Simulation summary

Task: estimate the DFT-r2SCAN result for the tantalum rhodium boride TaRhB2 (Pnma).
Answer: mean interband ε2 from 800 to 2500 nm 44

Q: What does DFT-r2SCAN give for Ca1 N1 P1 Rh1 (P4/nmm)?
A: The mean interband ε2 from 800 to 2500 nm is 5.1.

Task: estimate the DFT-r2SCAN result for the hafnium iridium boride Hf3Ir5B2 (P4/mbm).
Answer: mean interband ε2 from 800 to 2500 nm 6.9

Task: estimate the r2SCAN+rVV10 result for Br1 Eu2 P1 (R-3m).
Answer: mean interband ε2 from 800 to 2500 nm 7.8